Simulation summary

| formula | space group | case | functional | remark | result |
|---|---|---|---|---|---|
| RuSn | Pm3̄m | - | HSE06 | - | calculated E_gap 0.00 eV |
| La₅BiS₄ | I4/mmm | - | r2SCAN+rVV10 | metallic, and in good metals electrons carry most of the heat | B/G 1.88; longitudinal sound velocity vL 4.55 km s⁻¹; transverse sound velocity 2.54 km s⁻¹; average speed of sound 2.83 km s⁻¹; Debye temperature TD 279 K; theoretical minimum κL 0.59 W/m·K |
| NbPd₈ | I4/mmm | - | r²SCAN | - | ε2^inter(0.5 eV) 74; ε2^inter(0.75 eV) 46; ε2^inter(1 eV) 39; ε2^inter(1.25 eV) 41; ε2^inter(1.5 eV) 39; ε2^inter(2 eV) 31 |
| CoAl₃ | P4₂/mnm | - | r²SCAN | - | intraband plasma frequency 2.49 eV; rms band velocity at the Fermi level 4.25 ×10⁵ m/s; figure of merit ρ0λ 35.3 ×10⁻¹⁶ Ω m²; minimum unscreened plasma frequency 2.31 eV; largest intraband plasma frequency 2.57 eV; ρλ product along the best axis 33.4 ×10⁻¹⁶ Ω m² |
| MgCoNi | Amm2 | - | r²SCAN | - | ρλ figure of merit along the worst transport axis 13.8 ×10⁻¹⁶ Ω m²; transport spin polarisation 58 % |
| KTlB₂Cl₈ | R3̄ | - | r2SCAN+rVV10 | - | dNN(B–Cl) 1.85 angstrom; dNN(K–Cl) 3.17 angstrom; dNN(Tl–Cl) 3.31 angstrom |
| BiMnPtO₆ | P4₂nm | - | r²SCAN | - | average QTAIM atomic volume of Bi 13.5 Å^3; average QTAIM atomic volume of Mn 7.4 Å^3; average QTAIM atomic volume of Pt 12.7 Å^3; average QTAIM atomic volume of O 11.9 Å^3 |
| Ca₃EuZr₄O₁₂ | Pm | - | r²SCAN | - | average Bader charge of Ca 1.60 e; average Bader charge of Eu 1.63 e; average Bader charge of Zr 2.64 e; average Bader charge of O -1.41 e |
| SrEuPBr | R3m | - | HSE06 | - | calculated E_gap 1.25 eV |
| YBi₂TaO₈ | Cmmm | - | r²SCAN | - | R(450 nm) 19 %; R(550 nm) 19 %; R(633 nm) 14 %; R(650 nm) 14 % |
| AgGe₂O₂(AsO₄) | C2/c | - | r²SCAN | - | B/G 2.36; longitudinal sound velocity vL 4.42 km s⁻¹; transverse sound velocity 2.30 km s⁻¹; average speed of sound 2.57 km s⁻¹; Debye temperature TD 323 K; theoretical minimum κL 0.89 W/m·K |
| Pd₃PtTe | C2/m | - | r²SCAN | - | E_f -0.14 eV per atom |
| Ba₃In₂Ge₄ | C2/m | - | r²SCAN | - | shortest Ge–Ge distance 2.53 angstrom; dNN(In–Ge) 2.72 angstrom; dNN(Ba–Ge) 3.33 angstrom |
| Sc2ZrIr | Cmcm | - | r²SCAN | - | hyperbolic window width 0.00 eV; mean imaginary dielectric constant ε₂ due to interband transitions at wavelengths of 800 to 2500 nm 38 |
| La₂PdZn₄Si₃ | P4̄m2 | - | r²SCAN | - | D(EF) 0.36 per eV per atom |
| H2S·2HF | P1 | - | r2SCAN+rVV10 shifted to the HSE06 gap | - | optical absorption edge at 1 μm⁻¹ (direct transitions only) 6.33 eV; calculated onset energy in excess of the band gap Eg 0.05 eV; optical absorption edge at 10 μm⁻¹ (direct transitions only) 7.65 eV; direct absorption coefficient at 589 nm 0.00 per μm; theoretical maximum power conversion efficiency of a 0.5 μm thick solar cell from direct absorption 0.0 % |
| CsIn₂TiCl₆ | C2/m | - | r2SCAN+U+rVV10 shifted to the HSE06 gap | - | long-wavelength refractive index 1.89; optical dielectric constant 3.57; refractive index at 589 nm 1.95; Δn (long-wavelength limit) 0.039; 589 nm birefringence 0.049; optical absorption edge at 1 μm⁻¹ (direct transitions only) 3.43 eV |
| Ba₃SrMg₄F₁₆ | Cm | - | r2SCAN + spin-orbit coupling | - | r2SCAN band gap with spin-orbit coupling 7.80 eV |
| Y₅Bi₄Te | I4/m | - | r2SCAN+rVV10 | - | ε2^inter(3 eV) 12; ε2^inter(5 eV) 9.0 |
| Sc₄HfNi₅ | P4/mmm | - | r²SCAN | - | stiffness coefficient c11 194 GPa; stiffness coefficient c12 89.6 GPa; stiffness coefficient c13 87.4 GPa; stiffness coefficient c33 188 GPa; stiffness coefficient c44 50.0 GPa; stiffness coefficient c66 52.4 GPa |
| SrAcNpN4 | I4mm | - | HSE06 | - | calculated E_gap 1.59 eV |
| Mn2NiZn | P4mm | - | r²SCAN | - | D(EF) 0.49 per eV per atom |
| Sr6Sb2O11 | P1 | - | r²SCAN | - | E_f -2.65 eV per atom |
| PtSn₄ | P4/nbm | - | r²SCAN | - | ρλ figure of merit along the worst transport axis 15.8 ×10⁻¹⁶ Ω m² |
| Rb₂PuI₄Cl₂ | C2/m | - | r2SCAN+U | - | volume 40.8 Å³ per atom |
| RbBiCu2F8 | I422 | - | r2SCAN+U | - | average Bader charge of Rb 0.91 e; average Bader charge of Bi 2.32 e; average Bader charge of Cu 1.40 e; average Bader charge of F -0.76 e |
| Mg2IrZn6 | P42/mnm | - | r²SCAN | - | N(EF) with SOC 0.25 per eV per atom; cohesive energy with SOC 2.21 eV per atom |
| ZrGeTe₃ | Pnma | - | r2SCAN+rVV10 | - | effective mass of electrons 0.45 m_0 |
| Sc₆MnRu₅ | Immm | 99Ru nuclear gamma resonance (NGR) spectrum | r²SCAN | - | mean IS (vs. metallic Ru) -0.11 mm/s |
| Y₂Au₃Zn₄Ga | P4̄m2 | - | r²SCAN | - | calculated E_gap 0.00 eV |
| CaMg₂Sn₂ | I4/mmm | - | r²SCAN | - | electron occupation of the 5s subshell per tin atom 1.6; Sn 5s-band center vs. EF (occupied states) -7.94 eV; electron occupation of the 5p subshell per tin atom 4.0; Sn 5p-band center vs. EF (occupied states) -2.66 eV |
| Pd₂Ag₃ | P2₁/m | - | r²SCAN | - | E_f 0.00 eV per atom |